- rhombohedral Ga2In3As5 [R3m, rhombohedral], biaxially strained by +1.5% in the (0001) plane: r²SCAN E(ε) − E(0) 4.639 meV per atom, half-trace of the in-plane stress tensor (compression negative) 1.846 GPa
- M'-yttrium tantalate [P2/c, monoclinic], biaxially strained by -1.5% in the (010) plane: CHGNet 0.3.0 (machine-learned potential) E(ε) − E(0) 4.421 meV per atom, half-trace of the in-plane stress tensor (compression negative) -3.877 GPa
- Rb2TiCl4Br2 [I4/mmm], +2.4% biaxial strain in the (001) plane, other dimensions held: r2SCAN+rVV10 E(ε) − E(0) 3.664 meV per atom, half-trace of the in-plane stress tensor (compression negative) 0.805 GPa
- monoclinic YNbO4 (yttrium niobate) [P2/c, monoclinic], under uniaxial strain of +2.4% in the [100] direction, other dimensions fixed: CHGNet 0.3.0 (machine-learned potential) E(ε) − E(0) 5.517 meV per atom, uniaxial tensile stress (negative in compression) 5.656 GPa
- hexagonal ZnMg3O4 [P-6m2, hexagonal], +2% [11-20] uniaxial strain: vdW-DF-cx E(ε) − E(0) 0.885 meV per atom, uniaxial tensile stress (negative in compression) 1.417 GPa
- atokite (SnPd3), biaxially strained by +2% in the (110) plane: HISS E(ε) − E(0) 8.374 meV per atom, half-trace of the in-plane stress tensor (compression negative) 4.391 GPa
- monoclinic SnCdCu2S2Se2 [C2, monoclinic], biaxially strained by -0.75% in the (001) plane: DFT-LDA E(ε) − E(0) 0.697 meV per atom, half-trace of the in-plane stress tensor (compression negative) -0.685 GPa
- CsHO [Cmc21], +3% biaxial strain in the (001) plane, other dimensions held: DFT-LDA E(ε) − E(0) 6.241 meV per atom, half-trace of the in-plane stress tensor (compression negative) 1.968 GPa